DFT results

## V_C near the SiO2/4H-SiC(1-100) interface, 0.2 Å into the 4H-SiC from interface 2, at a site bonded to 1 O + 3 Si
HSE06 results
remark: one site in one model; one charge is only metastable; the defect moves or rebonds away from this site; includes a wider rearrangement of the stack; this method missed its lab check
defect level (0/-1) above EV of 4H-SiC: 4.06 eV
0/-1 ionization level below the CBM of 4H-SiC: -0.92 eV
thermodynamic charge-state transition energy (0/-1) measured from the valence band top of amorphous SiO2: 6.56 eV
(0/-1) charge transition level below the CBM of amorphous SiO2: 0.92 eV
defect level (0/-2) above EV of 4H-SiC: 3.84 eV
0/-2 ionization level below the CBM of 4H-SiC: -0.71 eV